Calculated properties

intermetallic MgSc3Mn2 in P4/mmm by PET-OMat-S (machine-learned potential) -> second-order elastic constant C44 45.50 GPa, νH 0.268, polycrystalline longitudinal sound velocity 4.634 km/s, aggregate shear-wave velocity VS 2.607 km/s, θD from the mean sound velocity 322.2 K